| formula | case | theory | remark | result |
|---|---|---|---|---|
| H-terminated Ge(111) (one H per surface Ge atom) | etch step (*Ge)3Ge(NH2) + H2O(g) → (*Ge)2Ge(NH2)(OH) + *GeH (H2O breaking the Ge-Ge back bond), 1.25 nm² cell | transition-state theory on RPBE//r²SCAN+rVV10 | r2SCAN+rVV10 missed its lab check on barriers | log10 of the rate of crossing the barrier in s⁻¹ (from the gas at 1 Torr, per free site, 25 °C) -36.2; log10 of the rate of crossing the barrier in s⁻¹ (from the gas at 1 Torr, per free site, 250 °C) -19.9; log10 of the rate of crossing the barrier in s⁻¹ (from the gas at 1 Torr, per free site, 600 °C) -11.1 |
| α-cristobalite SiO2(101) with an F coverage of 4.9 nm⁻² | ligand transfer F* + HCOOH → HCOO* + HF, which hands HCOO to a top Si atom (originally bonded to 3 O and 1 F), 1.63 nm² cell | transition-state theory on RPBE//r²SCAN+rVV10 | r2SCAN+rVV10 missed its lab check on barriers | log10 of the rate of crossing the barrier in s⁻¹ (from the gas at 1 Torr, per free site, 150 °C) -11.4; log10 of the rate of crossing the barrier in s⁻¹ (from the gas at 1 Torr, per free site, 250 °C) -9.1; log10 of the rate of crossing the barrier in s⁻¹ (from the gas at 1 Torr, per free site, 350 °C) -7.5 |
| a-Si3N4 surface model with 4.3 NH2 sites and 4.3 NH sites per nm² | etch step (*N)3Si(NH2) + HCl(g) → (*N)3SiCl + NH3(g) (HCl replacing NH2), at the Si that starts bonded to N at 1.72, N at 1.75, N at 1.77 and N at 1.77 Å, whose 1.72 Å bond breaks, 1.16 nm² cell | transition-state theory on RPBE//r²SCAN+rVV10 | r2SCAN+rVV10 missed its lab check on barriers; a higher saddle may lie on the way; its edge-sharing tetrahedra may be unusually reactive; one patch of a glass that a learned potential made; one site of one small amorphous model; the saddle covers only a later part of the step; the surface is metastable, as it has a lower form | log10 of the rate of crossing the barrier in s⁻¹ (from the gas at 1 Torr, per free site, 250 °C) -8.7; log10 of the rate of crossing the barrier in s⁻¹ (from the gas at 1 Torr, per free site, 600 °C) -4.1; log10 of the rate constant of crossing the barrier in s⁻¹ (from the adsorbed state, 25 °C) -16.1; log10 of the rate constant of crossing the barrier in s⁻¹ (from the adsorbed state, 250 °C) -3.4; log10 of the rate constant of crossing the barrier in s⁻¹ (from the adsorbed state, 600 °C) 3.4 |
| Si(110), with one F on each top Si atom | etch step (*Si)SiF3 + H2O(g) → *SiH + SiF3(OH)(g) (H2O breaking the last Si-Si back bond; once the site has reacted with 2 F2), 1.25 nm² cell | transition-state theory on r²SCAN+rVV10 | this method missed its lab check on barriers | log10 of the rate of crossing the barrier in s⁻¹ (from the gas at 1 Torr, per free site, 25 °C) -10.5; log10 of the rate of crossing the barrier in s⁻¹ (from the gas at 1 Torr, per free site, 250 °C) -5.6; log10 of the rate of crossing the barrier in s⁻¹ (from the gas at 1 Torr, per free site, 600 °C) -2.9; log10 of the rate constant of crossing the barrier in s⁻¹ (from the adsorbed state, 25 °C) -5.4; log10 of the rate constant of crossing the barrier in s⁻¹ (from the adsorbed state, 250 °C) 0.8 |
| otherwise clean InN(10-10) surface | reaction H2O(g) + H* → OH* + H2(g) (exchange with a surface group; the molecule's H atom bonds to the surface group's H atom, and the rest of the molecule stays on the surface) at a surface In atom, 1.61 nm² cell | transition-state theory on HSE06-D3(BJ)//r²SCAN+rVV10 | not checked against measurements | log10 of the rate of crossing the barrier in s⁻¹ (from the gas at 1 Torr, per free site, 400 °C) 2.1; log10 of the rate of crossing the barrier in s⁻¹ (from the gas at 1 Torr, per free site, 550 °C) 2.3; log10 of the rate of crossing the barrier in s⁻¹ (from the gas at 1 Torr, per free site, 700 °C) 2.5; log10 of the rate constant of crossing the barrier in s⁻¹ (from the adsorbed state, 400 °C) 6.3; log10 of the rate constant of crossing the barrier in s⁻¹ (from the adsorbed state, 550 °C) 7.5; log10 of the rate constant of crossing the barrier in s⁻¹ (from the adsorbed state, 700 °C) 8.4 |
| clean cation-polar (A) InP(111)-2×2 surface | reaction CCl4(g) → CCl3* + Cl* (dissociative adsorption; CCl3 goes to the P atom and Cl to the In atom) at two bonded surface atoms (bare In and bare P), 1.80 nm² cell | transition-state theory on RPBE//r²SCAN+rVV10 | r2SCAN+rVV10 missed its lab check on barriers | log10 of the rate of crossing the barrier in s⁻¹ (from the gas at 1 Torr, per free site, 400 °C) -2.4; log10 of the rate of crossing the barrier in s⁻¹ (from the gas at 1 Torr, per free site, 550 °C) -1.4; log10 of the rate of crossing the barrier in s⁻¹ (from the gas at 1 Torr, per free site, 700 °C) -0.7 |
| H-covered Ge(001)-2×1 | reaction SiH4(g) + H* → SiH3* + H2(g) (exchange with a surface group; the molecule's Si atom gives one of its own H atoms to the leaving group, and takes the surface's) at a surface Sn atom next to Ge, 2.56 nm² cell | transition-state theory on rev-vdW-DF2//r²SCAN+rVV10 | not checked against measurements; a lower path may exist | log10 of the rate of crossing the barrier in s⁻¹ (from the gas at 1 Torr, per free site, 300 °C) -12.8; log10 of the rate of crossing the barrier in s⁻¹ (from the gas at 1 Torr, per free site, 400 °C) -10.0; log10 of the rate of crossing the barrier in s⁻¹ (from the gas at 1 Torr, per free site, 500 °C) -8.0; log10 of the rate constant of crossing the barrier in s⁻¹ (from the adsorbed state, 300 °C) -5.2 |
| bare MgO(100) | etch step NF3(g) → F (on 1 Mg) + NF2 (on 3 Mg and 1 O), with the surface's O-Mg and Mg-O parted (NF3 breaking its N-F bond), 1.41 nm² cell | transition-state theory on HSE06-D3(BJ)//r²SCAN+rVV10 | not checked against measurements | log10 of the rate of crossing the barrier in s⁻¹ (from the gas at 1 Torr, per free site, 25 °C) -19.3; log10 of the rate of crossing the barrier in s⁻¹ (from the gas at 1 Torr, per free site, 250 °C) -10.0; log10 of the rate of crossing the barrier in s⁻¹ (from the gas at 1 Torr, per free site, 600 °C) -4.9; log10 of the rate constant of crossing the barrier in s⁻¹ (from the adsorbed state, 25 °C) -12.4; log10 of the rate constant of crossing the barrier in s⁻¹ (from the adsorbed state, 250 °C) -1.5; log10 of the rate constant of crossing the barrier in s⁻¹ (from the adsorbed state, 600 °C) 4.3 |
| H:Si(001)-2×1 | reaction CH3(g) + H* → CH4(g) (abstraction by a radical) at a surface Ge atom next to Si, 2.36 nm² cell | transition-state theory on RPBE//r²SCAN+rVV10 | r2SCAN+rVV10 missed its lab check on barriers | log10 of the rate of crossing the barrier in s⁻¹ (from the gas at 1 Torr, per free site, 400 °C) 3.6; log10 of the rate of crossing the barrier in s⁻¹ (from the gas at 1 Torr, per free site, 600 °C) 3.8; log10 of the rate of crossing the barrier in s⁻¹ (from the gas at 1 Torr, per free site, 800 °C) 4.0; log10 of the rate of crossing the barrier in s⁻¹ (from the gas at 1 Torr, per free site, 1000 °C) 4.2 |
| β-ZrF4(-111) | ligand transfer F* + BBr3 → Br* + BFBr2, which hands Br to a top Zr atom (originally bonded to 6 F), 1.80 nm² cell | transition-state theory on r²SCAN+rVV10 | this method missed its lab check on barriers | log10 of the rate of crossing the barrier in s⁻¹ (from the gas at 1 Torr, per free site, 150 °C) 1.0; log10 of the rate of crossing the barrier in s⁻¹ (from the gas at 1 Torr, per free site, 250 °C) 1.0; log10 of the rate of crossing the barrier in s⁻¹ (from the gas at 1 Torr, per free site, 350 °C) 0.9; log10 of the rate constant of crossing the barrier in s⁻¹ (from the adsorbed state, 150 °C) 6.7; log10 of the rate constant of crossing the barrier in s⁻¹ (from the adsorbed state, 250 °C) 7.8; log10 of the rate constant of crossing the barrier in s⁻¹ (from the adsorbed state, 350 °C) 8.4 |
| chlorinated α-Al2O3(0001) surface: 5.1 terminal Cl per nm², 5.1 bridging OH per nm² | reaction O-H* + ZrCl4 → O-ZrCl3* + HCl (first ligand exchange), 1.37 nm² cell | transition-state theory on rev-vdW-DF2//r²SCAN+rVV10 | r2SCAN+rVV10 missed its lab check on barriers | log10 of the rate of crossing the barrier in s⁻¹ (from the gas at 1 Torr, per free site, 100 °C) -20.6; log10 of the rate of crossing the barrier in s⁻¹ (from the gas at 1 Torr, per free site, 200 °C) -16.2; log10 of the rate of crossing the barrier in s⁻¹ (from the gas at 1 Torr, per free site, 300 °C) -13.3; log10 of the rate of crossing the barrier in s⁻¹ (from the gas at 1 Torr, per free site, 400 °C) -11.2; log10 of the rate constant of crossing the barrier in s⁻¹ (from the adsorbed state, 100 °C) -12.2; log10 of the rate constant of crossing the barrier in s⁻¹ (from the adsorbed state, 200 °C) -7.0 |
| clean silver (111) surface | reaction ZnEt2 → ZnEt* + Et* (dissociative adsorption), 1.15 nm² cell | transition-state theory on RPBE//r²SCAN+rVV10 | r2SCAN+rVV10 missed its lab check on barriers | log10 of the rate of crossing the barrier in s⁻¹ (from the gas at 1 Torr, per free site, 200 °C) -8.2; log10 of the rate of crossing the barrier in s⁻¹ (from the gas at 1 Torr, per free site, 300 °C) -6.6; log10 of the rate of crossing the barrier in s⁻¹ (from the gas at 1 Torr, per free site, 400 °C) -5.4 |
| fluorinated (110)-oriented rutile SnO2 with a surface fluorine concentration of 9.3 atoms nm⁻² | ligand transfer F* + SiHCl(CH3)2 → Cl* + SiHF(CH3)2, which hands Cl to a top Sn atom (originally bonded to 5 O and 1 F), 1.29 nm² cell | transition-state theory on RPBE//r²SCAN+rVV10 | r2SCAN+rVV10 missed its lab check on barriers; a lower path may exist; sensitive to the slab's thickness | log10 of the rate of crossing the barrier in s⁻¹ (from the gas at 1 Torr, per free site, 150 °C) -21.1; log10 of the rate of crossing the barrier in s⁻¹ (from the gas at 1 Torr, per free site, 250 °C) -17.0; log10 of the rate of crossing the barrier in s⁻¹ (from the gas at 1 Torr, per free site, 350 °C) -14.1 |
| clean (001)-oriented β-Mo2N slab | etch step CF4(g) → CF3 (on 3 Mo) + F (on 1 Mo) (CF4 breaking its C-F bond), 1.44 nm² cell | transition-state theory on rev-vdW-DF2//r²SCAN+rVV10 | not checked against measurements; its electronic state is in doubt; r2SCAN+rVV10's magnetism here may be an artefact; the surface is metastable, as it has a lower form | log10 of the rate of crossing the barrier in s⁻¹ (from the gas at 1 Torr, per free site, 25 °C) -8.8; log10 of the rate of crossing the barrier in s⁻¹ (from the gas at 1 Torr, per free site, 250 °C) -3.6; log10 of the rate of crossing the barrier in s⁻¹ (from the gas at 1 Torr, per free site, 600 °C) -0.5; log10 of the rate constant of crossing the barrier in s⁻¹ (from the adsorbed state, 25 °C) -0.5 |
| InSb(110) clean surface | reaction SiH4(g) → SiH3* + H* (dissociative adsorption; SiH3 goes to the Sb atom and H to the In atom) at two bonded surface atoms (bare In and bare Sb), 1.80 nm² cell | transition-state theory on rev-vdW-DF2//r²SCAN+rVV10 | r2SCAN+rVV10 missed its lab check on barriers | log10 of the rate of crossing the barrier in s⁻¹ (from the gas at 1 Torr, per free site, 300 °C) -6.6; log10 of the rate of crossing the barrier in s⁻¹ (from the gas at 1 Torr, per free site, 400 °C) -5.2; log10 of the rate of crossing the barrier in s⁻¹ (from the gas at 1 Torr, per free site, 500 °C) -4.1; log10 of the rate constant of crossing the barrier in s⁻¹ (from the adsorbed state, 300 °C) 0.6; log10 of the rate constant of crossing the barrier in s⁻¹ (from the adsorbed state, 400 °C) 2.2; log10 of the rate constant of crossing the barrier in s⁻¹ (from the adsorbed state, 500 °C) 3.4 |
| GaN(0001) with adsorbed H | reaction SiH2Cl2(g) + H* → SiH2Cl* + HCl(g) (exchange with a surface group; the molecule's Cl atom bonds to the surface group's H atom, and the rest of the molecule stays on the surface) at a surface Ga atom, H on three top atoms in four, 1.05 nm² cell | transition-state theory on rev-vdW-DF2//r²SCAN+rVV10 | not checked against measurements; the products lie above the transition state | log10 of the rate of crossing the barrier in s⁻¹ (from the gas at 1 Torr, per free site, 700 °C) 0.2; log10 of the rate of crossing the barrier in s⁻¹ (from the gas at 1 Torr, per free site, 900 °C) 0.5; log10 of the rate of crossing the barrier in s⁻¹ (from the gas at 1 Torr, per free site, 1100 °C) 0.8; log10 of the rate constant of crossing the barrier in s⁻¹ (from an intermediate, 700 °C) 7.5; log10 of the rate constant of crossing the barrier in s⁻¹ (from an intermediate, 900 °C) 8.3; log10 of the rate constant of crossing the barrier in s⁻¹ (from an intermediate, 1100 °C) 8.9 |
| diamond(111) covered by a monolayer of H, one per top C atom | reaction C-H* + ZnEt2 → C-ZnEt* + C2H6 (ligand exchange on a hydrogen-ended surface), 0.88 nm² cell | transition-state theory on RPBE//r²SCAN+rVV10 | not checked against measurements | log10 of the rate of crossing the barrier in s⁻¹ (from the gas at 1 Torr, per free site, 100 °C) -44.6; log10 of the rate of crossing the barrier in s⁻¹ (from the gas at 1 Torr, per free site, 200 °C) -35.0; log10 of the rate of crossing the barrier in s⁻¹ (from the gas at 1 Torr, per free site, 300 °C) -28.7; log10 of the rate of crossing the barrier in s⁻¹ (from the gas at 1 Torr, per free site, 400 °C) -24.3 |
| amorphous Ta2O5 with 4.7 OH per nm² | reaction O-AlMe2* + H2O → O-AlMe(OH)* + CH4 (co-reactant's ligand exchange; following O-H* + AlMe3 → O-AlMe2* + CH4; the grafted Al is bonded to one O and one OH of the surface), 1.27 nm² cell | transition-state theory on RPBE//r²SCAN+rVV10 | r2SCAN+rVV10 missed its lab check on barriers; a lower path may exist; one patch of a glass that a learned potential made | log10 of the rate of crossing the barrier in s⁻¹ (from the gas at 1 Torr, per free site, 100 °C) -8.8; log10 of the rate of crossing the barrier in s⁻¹ (from the gas at 1 Torr, per free site, 200 °C) -6.8; log10 of the rate of crossing the barrier in s⁻¹ (from the gas at 1 Torr, per free site, 300 °C) -5.4; log10 of the rate of crossing the barrier in s⁻¹ (from the gas at 1 Torr, per free site, 400 °C) -4.4; log10 of the rate constant of crossing the barrier in s⁻¹ (from the adsorbed state, 100 °C) -0.2; log10 of the rate constant of crossing the barrier in s⁻¹ (from the adsorbed state, 200 °C) 2.4 |